At the HSE03 level, CsK3Pb2O6 (Pm) (remark: doubtful: it includes the strain energy of another functional's geometry) shows an excess enthalpy over a mechanical mixture of Cmcm Cs₂PbO₃ and Cmcm K₂PbO₃ of -3.351 meV per atom.